Computed values

When a Nb8Ta3(0 0 1) slab (C2/m) (18.6 Å film) is calculated with HSE06 hybrid DFT, the calculated E_g is 0.0 eV.
When the (100) surface of ScNb2Si2 (P4/mbm) (13.7 Å film) is calculated with HSE06 hybrid DFT, the calculated E_g is 0.0 eV.
When an AlPt2ScCa(1 0 0) slab (I-4m2) (12.5 Å film) is calculated with r2SCAN+SOC, the calculated E_g is 0.0 eV.
When an ordered Ga0.8Al0.2Sb(1 0 0) slab (I-4) (9.7 Å film) is calculated with WC, the calculated E_g is 0.7 eV. In the lab, Ga0.8Al0.2Sb (alloy, F-43m) shows a band gap of 0.94 eV (300 K, cast ingot, p-type 8.6e17 to 2.8e18 cm-3, optical).